Q: What does r²SCAN+U+rVV10 give for BiGaO3 (Pnma)?
A: The minimum energy separation to the next conduction band for states near the CBM is 0.03 eV, the electron effective mass in the lightest direction is 0.62 m₀, the electron effective mass in the heaviest direction is 1.01 m₀, the energy of the lowest opposite-spin conduction state above the conduction band minimum is 0.00 eV, the energy separation to the next conduction band at the CBM is 0.43 eV and the smallest energy separation to the next band among states near the valence band maximum is 0.00 eV.